{"compound": "Ca₃Rh₄Sn₂", "space_group": "C2/m", "method": "DFT-r2SCAN", "number of electrons in occupied 4d states per Rh atom": 8.7, "occupied Rh 4d band center relative to the Fermi level [eV]": -2.06, "number of electrons in occupied 5s states per Sn atom": 1.5, "occupied Sn 5s band center relative to the Fermi level [eV]": -7.98, "number of electrons in occupied 5p states per Sn atom": 3.0, "occupied Sn 5p band center relative to the Fermi level [eV]": -3.11}
{"compound": "Sc₂Ni", "space_group": "C2/m", "method": "DFT-r2SCAN", "number of electrons in occupied 3d states per Sc atom": 1.9, "occupied Sc 3d band center relative to the Fermi level [eV]": -1.52, "number of electrons in occupied 3d states per Ni atom": 8.9, "occupied Ni 3d band center relative to the Fermi level [eV]": -2.25}
{"compound": "LaYMg2", "space_group": "Fm-3m", "method": "DFT-r2SCAN", "number of electrons in occupied 5d states per La atom": 3.1, "occupied La 5d band center relative to the Fermi level [eV]": -1.14, "number of electrons in occupied 4f states per La atom": 0.1, "occupied La 4f band center relative to the Fermi level [eV]": -0.56, "number of electrons in occupied 4d states per Y atom": 2.2, "occupied Y 4d band center relative to the Fermi level [eV]": -1.02}
{"compound": "CaIn4SnS8", "space_group": "R3m", "method": "r²SCAN+rVV10", "number of electrons in occupied 3p states per S atom": 4.7, "occupied S 3p band center relative to the Fermi level [eV]": -3.59}
{"compound": "Hf₄ZnC₂Sb", "space_group": "P-6m2", "method": "DFT-r2SCAN", "number of electrons in occupied 5d states per Hf atom": 3.1, "number of electrons in occupied 3d states per Zn atom": 9.9, "occupied Zn 3d band center relative to the Fermi level [eV]": -6.86, "number of electrons in occupied 2p states per C atom": 3.3, "occupied C 2p band center relative to the Fermi level [eV]": -3.69, "number of electrons in occupied 5s states per Sb atom": 1.5}
{"compound": "MgCoIrSn", "space_group": "F-43m", "method": "DFT-r2SCAN", "number of electrons in occupied 5p states per Sn atom": 3.2, "occupied Sn 5p band center relative to the Fermi level [eV]": -4.24}
{"compound": "Ni₂RhPt₃", "space_group": "Cmmm", "method": "DFT-r2SCAN", "number of electrons in occupied 3d states per Ni atom": 8.7, "occupied Ni 3d band center relative to the Fermi level [eV]": -2.07, "number of electrons in occupied 4d states per Rh atom": 8.2, "occupied Rh 4d band center relative to the Fermi level [eV]": -2.73, "number of electrons in occupied 5d states per Pt atom": 8.9, "occupied Pt 5d band center relative to the Fermi level [eV]": -3.70}
{"compound": "La₄RuIr₂", "space_group": "C2/m", "method": "DFT-r2SCAN", "number of electrons in occupied 5d states per Ir atom": 8.0, "occupied Ir 5d band center relative to the Fermi level [eV]": -2.46}